Calculated properties

When In2Hf2N (R-3m) is calculated with HSE06 (remark: without LO-TO splitting), the highest-frequency Γ mode without LO–TO splitting is 529 cm⁻¹.

When AlWZrC (P-3m1) is calculated with MACE-MPA-0 (machine-learned potential), the bulk modulus B_0 is 137 GPa.